DFT results

Ga4Sn3Pb in I-42m
functional: PBE+D3
calculated energy gap: 0.00 eV

rhombohedral ordered InP0.25As0.75 in R3m, #160, -2.4% [11-20] uniaxial strain
functional: DFT (PBEsol)
calculated energy gap: 0.00 eV